Simulation summary

Compound & Symmetry & System & Method & Result & lab value \\
\hline
hexagonal AgBaBi (10$\bar{1}$0) & P6$_{3}$/mmc & top layer Ag (out of AgBi), then Bi (out of AgBi) and 2 Ba & r2SCAN+rVV10 & outer atoms move out from slab middle (Ag) -0.36 Å & - \\
rhombohedral CrS$_{6}$Ti$_{3}$ (0001) & R$\bar{3}$ & top layer a half layer of Cr, then 3 S & r2SCAN & work function 4.0 eV & - \\
monoclinic calcium molybdate (110) & C2/m & top layer O, then O and Ca & r2SCAN & calculated gap at face 4.27 eV & - \\
zircon lutetium orthovanadate & - & antisite vanadium on the lutetium sublattice & DD-RSH-CAM & transition level above valence band (+2/+1) 0.42 eV; transition level below conduction band (+2/+1) 5.57 eV; transition level above valence band (+1/0) 2.17 eV; transition level below conduction band (+1/0) 3.82 eV; transition level above valence band (0/-1) 4.88 eV; transition level below conduction band (0/-1) 1.11 eV & - \\
silicon & - & chromium interstitial ($\mathrm{Cr_{i}}$) & r2SCAN with HSE06 band edges & transition level above valence band (+1/0) 1.01 eV; transition level below conduction band (+1/0) 0.13 eV & Si (Fd-3m): defect level above the valence band = 0.95 eV (for Cr, donor (0/+), interstitial), defect level below the conduction band = 0.22 eV (for Cr, donor, 0/+, interstitial) \\
cubic BaMoO$_{3}$ (111) & - & top layer a half layer of Mo, then BaO$_{3}$ & r2SCAN & tensile surface stress averaged over directions -0.8 N/m & - \\
Sr3TeS2 & Immm & Cl on S's site & HSE06 & transition level above valence band (+1/0) 2.61 eV; transition level below conduction band (+1/0) 0.04 eV & - \\
michenerite (BiPdTe) & - & (111)-oriented surface, top layer a half layer of Te, then 3 Bi & r2SCAN+rVV10 & work function 4.5 eV & - \\
Ba2Ti2Fe2As4O & I4/mmm & (001) surface, ending in half a plane of Ba over As and 2 Fe & r2SCAN & work function 1.1 eV & - \\
LiTaO3 & Pnma & Ta vacancy & r2SCAN with HSE06 band edges & emission width at 300 K (electron capture at charge -4) 0.75 eV & - \\
triclinic F$_{2}$NbS$_{2}$ & P$\bar{1}$ & - & r2SCAN+rVV10 & exfoliation energy 16.3 meV/Å²; exfoliation energy 45 meV/atom; layer ionisation energy 5.73 eV; layer electron affinity 3.82 eV & - \\
cubic Cd$_{3}$MgTe$_{4}$ & P$\bar{4}$3m & magnesium-site aluminum (AlMg) & HSE06 & transition level above valence band (+1/0) 1.98 eV; transition level below conduction band (+1/0) 0.02 eV & - \\